First-principles data

corundum-type Ga₂O₃, gold-on-gallium substitution (Au_Ga) by DFT (r2SCAN) (remark: the spin is unsure) → local moment on the Au atom (charge 0, in its PAW sphere) 0.91 μB, local moment on the Au atom (charge -1, in its PAW sphere) 0.53 μB